DFT results

monoclinic HfO₂, Zr substituting for Hf next to F substituting for O (ZrHf–FO), charge 0, spin 1/2, on the O site with 3 Hf at a mean 2.08 Å, about C1 symmetry, nucleus: Hf with 7 O at 2.04 to 2.25 Å, 5.79 Å from the atom with the most spin
functional: PBEsol on HSE06 geometries
N↑ − N↓ in the atom's Voronoi cell: 0.006 electrons

HfO₄Zr in Pc, O monovacancy next to Sc substituting for Hf (VO–ScHf), O site, CN = 2 Hf + 2 Zr, ⟨d⟩ = 2.19 Å, M = 1 μB (q = 0) and 0 μB (q = -1), metastable geometry for q = 0
functional: HISS
remark: such values missed their lab check
E_em for electron capture at q = 0 (vertical, if radiative): 0.76 eV
Franck-Condon photoionization energy for electron release from charge -1: 2.75 eV

β-Ga₂O₃ in C2/m, Be substituting for Ga (BeGa), Ga site, CN = 4 (O), d_avg = 1.84 Å, M = 2 μB (q = +1), 1 μB (q = 0)
functional: DD-r2SCAN
remark: the same atoms are lower as another defect; such values missed their lab check
E_em for electron capture at q = +1 (vertical, if radiative): 2.71 eV

near-interfacial V_O in an amorphous La₂O₃/HfO₂ bilayer, both layers amorphous, distance to interface 2 = 0.4 Å, in a-HfO₂, nearest neighbors 3 × Hf, 1 × La
functional: TASK
remark: one site in one model; a metastable level in HSE06; not converged with the cell's size; the same calculation in HSE06 missed its lab check
+1/0 trap level above the valence band edge of amorphous La₂O₃: 2.96 eV

beta-Si3N4 in P63/m, vanadium (V, which isn't a vacancy) on Si's site, charge 0, spin 1/2, about Cs symmetry, nucleus: N with 2 Si at 1.72 Å and 1 V at 1.87 Å, 1.87 Å from the atom with the most spin
functional: DD-PBE0 on HSE06 geometries
isotropic ¹⁴N hfcc: -4.03 MHz
nitrogen-14 anisotropic hyperfine parameter (A∥ − a)/2: 1.82 MHz
C_Q(¹⁴N): -1.67 MHz
N↑ − N↓ in the atom's Voronoi cell: 0.025 electrons

bixbyite In₂O₃, Ti substituting for In next to C substituting for O (TiIn–CO), charge +2, C1 symmetry, local vibrational mode: the highest of 2, mainly a stretch of O-C
functional: RPBE at r2SCAN's lattice
remark: its lab check passed, but had no case like this
harmonic vibrational wavenumber: 1024 cm-1

amorphous In-Ga-Zn oxide (In:Ga:Zn = 5:1:3), O atom (bonded to 2 In and 2 Zn; 3.41 Å from the defect) at an O vacancy holding one H (charge -1; as H on metal; the missing O was bonded to 2 In and 2 Zn; nearest metals In at 1.6 Å, In at 2.0 Å, Zn at 2.1 Å, Zn at 3.2 Å and Zn at 3.5 Å)
functional: HSE06 on r2SCAN geometries
remark: such values missed their lab check; a learned potential made the glass; metals trap two of the electrons, and in HSE06 such forms are almost never as stable as charge +1
C_Q (e²qQ/h) of ¹⁷O: 2.73 MHz

AsGa, Ga antisite on the As site next to a Ga antisite on the As site (GaAs–GaAs), charge +1, spin 1/2, about Cs symmetry, nucleus: Ga with 3 As at 2.45 to 2.54 Å and 1 Ga at 2.56 Å, 5.14 Å from the atom with the most spin
functional: r2SCAN on HSE06 geometries
remark: the ground state is unsure; the isotropic part lacks core polarization; in a test radical the isotropic part was over 25% off the all-electron value
Fermi contact term for ⁶⁹Ga: -23.4 MHz
b(⁶⁹Ga) (axial hf term, A∥ = a + 2b): -2.28 MHz

substitutional Co on Ru sites at the RuAl(110)/TiN(111) interface (N-terminated TiN), areal solute density 1/1.64 nm⁻², commensurate 13:21 surface cells, θ = 11.3°, ε(TiN) = 1.7%, -1.2%
functional: DFT (r2SCAN)
remark: not checked against measurements; an idealized interface, with no sites tried inside the TiN; may not be fully relaxed; the host has moments that may be an artifact
solute energy on the TiN fracture surface minus that on a substitutional site in bulk RuAl: -0.37 eV

a-Nb₂O₅, reaction Nb-O + HF → Nb-F + H-O of one molecule with one Nb-O bond, for one representative 1.9 Å Nb–O bond, attacked Nb coordinated by 6 O, leaving O by 3 Nb, at 106° and 131° to the breaking bond
functional: transition-state theory on r2SCAN+rVV10
remark: not checked against measurements; a learned potential made the glass; other bonds change too; the search is unsure in glasses with a metal; includes the molecule's move from another atom, where it may react more easily; the attacked bond doesn't fully break; no tunnelling or back reaction
intrinsic rate constant at 400 °C with the molecule in place at the bond (log10 of the value in s⁻¹): 8.2
intrinsic rate constant at 900 °C with the molecule in place at the bond (log10 of the value in s⁻¹): 10.0

the reaction (CH3)2NNH2* → CH3N(CH2)NH2* + H* on Rh(111) precovered with 1.9 (MeCp) per nm², 1.57 nm² cell
functional: optB88-vdW//rev-vdW-DF2
remark: the same calculation in rev-vdW-DF2 missed its lab check on clean surfaces' barriers
activation energy from the adsorbed reactant: 0.82 eV

GaInO₄Zn in P2/m, In monovacancy next to N substituting for O (VIn–NO), Ga and Zn ordered in rows, charge -1, spin 1/2, on the In site with 6 O at a mean 2.19 Å and the O site with 1 Ga and 3 In at a mean 2.15 Å, about C1 symmetry, nucleus: In with 5 O at 2.10 to 2.27 Å and 1 N at 2.23 Å, 2.23 Å from the atom with the most spin
functional: PBEsol on HSE06 geometries
remark: this charge is never the stable one
NQCC of ¹¹⁵In: -84.0 MHz
N↑ − N↓ in the atom's Voronoi cell: 0.000 electrons